r2SCAN+rVV10 gives ruthenium at the coherent interface between copper (111) and bilayer hexagonal BN (most stable site, one solute atom per 0.66 nm², matched at 1:1 surface cells, rotated by 0°, BN strained by 0.7% and 0.7%) (remark: an idealized interface, with no sites tried inside the BN) a shortest Ru-Cu distance from the solute of 2.51 Å, a net Bader charge of the Ru solute of -0.21 e, a Hirshfeld-partitioned magnetic moment of solute Ru of 0.00 μB and a Voronoi atomic volume of segregated Ru of 11.6 Å3.